## a shorted capacitor of polar (Pca21) Hf0.5Zr0.5O2 (001) between W(110) electrodes, 8 cation planes thick, ordered alloy, bcc W strained to fit the film, abrupt single-domain model, polarization counted from cubic fluorite, with 1/6 O removed for each outermost cation at its top interface, at the top electrode
TASK on r2SCAN+rVV10 geometries results
remark: the same calculation in r2SCAN+rVV10 missed its lab check; includes any change in the interface's bonding
change in the electron barrier on polarization switching (pointing away from the electrode minus toward it): -0.22 eV